DFT results

formula, theory, remark, result
film of AlGaAs2(100) [P-4m2] [zincblende (110)] on AlAs(110) [F-43m], r2SCAN+rVV10, -, ideal work of adhesion 1.99 J m⁻²; minimum distance across the interface 2.45 Å; interface dipole 0.00 eV
"amorphous ZrO2 covered by largely disordered Ni3La, with 7 interfacial O atoms per nm²", r2SCAN with HSE06 band edges, a learned potential made the glass; doubtful, barrier height ΦBp 3.933 eV
film of YSi2(001) [I4_1/amd] on Zn2SnO4(001) [Imma] [spinel (100)], r2SCAN+rVV10, -, minimum interfacial distance 1.69 Å; interface dipole 0.40 eV
TiSb on GaN(000-1), r2SCAN with HSE06 band edges, this method failed its lab check, barrier height ΦBn 0.17 eV; barrier height ΦBp 2.98 eV
NbC on α-Ga2O3(0001), DFT-r2SCAN, -, interfacial energy -1.17 J m⁻²
GaAs0.3125P0.4375Sb0.25/GaAs on GaAs(001), HSE06+SOC, -, conduction band offset (GaAs relative to GaAs0.3125P0.4375Sb0.25) -0.269 eV; valence band offset (GaAs0.3125P0.4375Sb0.25 relative to GaAs) 0.164 eV; theoretical energy gap of GaAs0.3125P0.4375Sb0.25 1.409 eV; theoretical energy gap of GaAs 1.304 eV
P63/mmc Hf(10-11) on Pnma BaCu2S2(001), r2SCAN+rVV10, this method failed a lab check: work of separation, ideal work of separation (W_sep) 3.41 J m⁻²
"In0.0625Al0.6875Ga0.25N/AlxGa1−xN (x = 0.0625) heterostructure, (0001) orientation, at the in-plane lattice constant of GaN", HSE06+SOC, -, conduction band offset (Al0.0625Ga0.9375N relative to In0.0625Al0.6875Ga0.25N) -0.531 eV; theoretical energy gap of In0.0625Al0.6875Ga0.25N 4.213 eV; theoretical energy gap of Al0.0625Ga0.9375N 3.346 eV
Tl(0001) on top of KBr(001), r2SCAN+rVV10 with HSE06 band edges, -, barrier height ΦBn 2.13 eV
TiAl(101) on Hf-ended SrHfO3(101) (orthorhombic perovskite structure), r2SCAN+rVV10 with HSE06 band edges, -, barrier height ΦBn 1.78 eV
HfC on GaAs(001), r2SCAN with HSE06 band edges, this method failed a lab check: a barrier's change between two contacts on one III–V crystal; this method failed a lab check: a barrier's change between two nitrides or other such compounds on Si or Ge, barrier height ΦBn 0.21 eV; barrier height ΦBp 1.02 eV
Ru(0001) on Ga2O3(100) (β-gallia structure), r2SCAN+rVV10 with HSE06 band edges, -, barrier height ΦBn 0.61 eV
RhPb on H-terminated diamond(110), r2SCAN with HSE06 band edges, this method failed its lab check, barrier height ΦBn 4.87 eV; barrier height ΦBp 0.42 eV
"amorphous Al2O3 covered by largely disordered Zr3Rh, with 4.5 interfacial O atoms per nm²", DFT-r2SCAN, a learned potential made the glass, "Φm,vac (separated metal slab) 3.728 eV"
C2221 Y3TaO7(100) on Pnma GeSe(001), r2SCAN+rVV10, -, ideal work of separation (W_sep) 0.98 J m⁻²; minimum interfacial distance 1.89 Å; interface dipole -2.37 eV
film of TaNi2(001) [I4/mmm] on CuPN2(101) [I-42d], r2SCAN+rVV10, this method failed a lab check: work of separation, ideal work of separation (W_sep) 3.47 J m⁻²
Cu2MgSiS4(010) [Pmn2_1] grown on Cs2ZrCl6(111) [Fm-3m], r2SCAN+rVV10 with HSE06 band edges, -, valence band offset (Cu2MgSiS4 relative to Cs2ZrCl6) 2.31 eV; conduction band offset (Cu2MgSiS4 relative to Cs2ZrCl6) 0.49 eV
film of YSi(010) [Cmcm] on Ag3Sn(021) [Pmmn], r2SCAN+rVV10, -, ideal work of separation (W_sep) 1.80 J m⁻²; minimum interfacial distance 2.57 Å; contact potential Vc -1.95 eV
InBO3(10-14) [R-3c] grown on IrF3(10-14) [R-3c], r2SCAN+rVV10 with HSE06 band edges, -, valence band offset (InBO3 relative to IrF3) -2.37 eV; conduction band offset (InBO3 relative to IrF3) -0.84 eV
P63mc CdSe(0001)A on P-3m1 BaMg2P2(0001), r2SCAN+rVV10, -, ideal work of separation (W_sep) 1.12 J m⁻²; minimum interfacial distance 2.65 Å; interface dipole 0.90 eV
Cr(110) on Ti2N(111) (anti-rutile structure), r2SCAN+rVV10, -, separation work 3.49 J m⁻²; work of adhesion (limited to the metal's work of cohesion) 3.49 J m⁻²; wetting angle θ 84 deg; interlayer distance at the interface 2.02 Å
largely disordered Ca3Ru on amorphous ZrO2 with 4.5 O/nm² between them, DFT-r2SCAN, a learned potential made the glass, "Φm,vac (separated metal slab) 2.970 eV"
V on BP(110), DFT-r2SCAN, -, interfacial energy 0.77 J m⁻²
Pb(111) on top of PbF2(110), r2SCAN+rVV10 with HSE06 band edges, -, barrier height ΦBn 2.25 eV